{"formula": "diamond cubic elemental silicon", "case": "substitutional Te atom, electrically neutral", "xc": "HSE06", "remark": "rough, as its electronic state depends on the k-points; the force constants are rough", "k_stretch(Te–Si) for the 4 nearest Si atoms [eV/Å²]": 3.6}